Calculated properties

Ga3Ti3Sc [P63/m, No. 176] / r2SCAN meta-GGA / σ_abs/V for a small spherical nanoparticle in water at λ = 400–700 nm 13 μm²/μm³ / σ_abs/V for a small spherical nanoparticle in water at λ = 700–1350 nm 4.6 μm²/μm³
NpSrTlBr6 [P-31c, No. 163] / r²SCAN+rVV10 / net spin moment 0.00 Bohr magnetons per atom
MnGeF6 [R-3, No. 148] / r²SCAN+U / mean Mn Bader volume 10.0 Å3 / mean Ge Bader volume 5.4 Å3 / mean F Bader volume 14.4 Å3
Nb2VB4 [Immm] / r2SCAN meta-GGA / 4d-projected local density of states at the Fermi level per eV per niobium atom 0.53 / 3d-projected local density of states at the Fermi level per eV per vanadium atom 1.22 / 2p-projected local density of states at the Fermi level per eV per boron atom 0.060
NiPt3 [P-6m2] / r2SCAN meta-GGA / mean net atomic charge of Ni from Bader analysis 0.46 e / mean net atomic charge of Pt from Bader analysis -0.15 e
SbOF3 [Imma, No. 74] / r²SCAN+rVV10 shifted to the HSE06 gap / long-wavelength refractive index 1.62 / optical dielectric constant 2.61 / n at 589 nm 1.63 / optical birefringence (λ → ∞) 0.091 / birefringence (λ = 589 nm) 0.093 / V_d 50
In2KRbCl4 [P2/m, No. 10] / r²SCAN+rVV10 / ΔH_f -1.59 eV atom⁻¹
Ba4AgGa3 [Pmm2] / r2SCAN meta-GGA / cell volume per atom 35.2 Å³/atom
WO3 [P4/nmm] / r2SCAN meta-GGA / K_0 166 GPa [measured: WO3 (P21/c): bulk modulus = 27 GPa]
Ga2Ru3Cr [P4/mmm, No. 123] / r2SCAN meta-GGA / cell volume per atom 13.3 Å³/atom
C10H12MnN2O6 [C2/c, No. 15] / r²SCAN+rVV10 / mean-field transition temperature T_MF 14 K / Θ_CW -14 K / spin-wave bandwidth 1.4 meV / maximum magnon velocity 0.90 km s⁻¹ / velocity of the slowest spin waves 0.05 km s⁻¹
LaAtCl2 [P21/m, No. 11] / r²SCAN shifted to the HSE06 gap+SOC / n (E ∥ a, λ = 589 nm) 2.18 / refractive index at 589 nm for light polarized along b 2.30 / refractive index along c* at a wavelength of 589 nm 2.33
Ge5Se6 [C2/m, No. 12] / r2SCAN meta-GGA / K_0 38 GPa
V2Rh3Ir3 [Amm2] / r2SCAN meta-GGA / real part of the dielectric function at 633 nm 8.5 / ε_2 at 633 nm 61
C5H4ClNO [Fdd2] / r²SCAN+rVV10 / electron occupation of the 2p subshell per carbon atom 2.7 / C 2p-band center vs. VBM (occupied states) -5.09 eV / electron occupation of the 1s subshell per hydrogen atom 0.6 / H 1s-band center vs. VBM (occupied states) -6.21 eV / electron occupation of the 2p subshell per oxygen atom 4.7 / O 2p-band center vs. VBM (occupied states) -4.55 eV
Ga2AgBaGe [Imm2, No. 44] / r2SCAN meta-GGA / elastic stiffness C44 28.7 GPa / elastic stiffness C55 42.4 GPa / elastic stiffness C66 31.5 GPa
Ni6Y12P [Im-3, No. 204] / r2SCAN meta-GGA / calculated band-gap energy 0.00 eV
LaK2CsBr6 [R3, No. 146] / r²SCAN+rVV10 / magnitude of the La quadrupole coupling constant 5.26 MHz / highest ν_NQR(La) 1.13 MHz
GaCoTlO4 [Imma, No. 74] / r²SCAN+U / cell volume per atom 12.0 Å³/atom
SnPt6Ba2Sb [C2/m, No. 12] / r2SCAN meta-GGA / electron occupation of the 5p subshell per barium atom 6.0 / occupied Ba 5p band center relative to the Fermi level -13.49 eV / electron occupation of the 5d subshell per platinum atom 9.2 / occupied Pt 5d band center relative to the Fermi level -3.10 eV / electron occupation of the 5s subshell per tin atom 1.4 / occupied Sn 5s band center relative to the Fermi level -8.40 eV
CeKRbBr6 [P-31c, No. 163] / r²SCAN+rVV10 / ΔH_f -1.86 eV atom⁻¹
Zr2NbGe2 [P4/mbm] / r2SCAN meta-GGA (remark: metallic, and in good metals electrons carry most of the heat) / ratio of bulk to shear moduli (K/G) 1.55 / longitudinal sound velocity 6.09 km s⁻¹ / transverse sound velocity 3.59 km s⁻¹ / average acoustic velocity 3.97 km s⁻¹ / θ_Debye 447 K / amorphous limit of the lattice thermal conductivity 1.1 W/mK
(NH4)2FeF5·H2O [Pbcn] / r²SCAN+U+rVV10 / mean N Bader volume 16.3 Å3 / mean H Bader volume 2.2 Å3 / mean Fe Bader volume 7.2 Å3 / mean O Bader volume 18.4 Å3 / mean F Bader volume 16.0 Å3
Ta3CrSr4O12 [Im-3m, No. 229] / r²SCAN+U / cell volume per atom 12.8 Å³/atom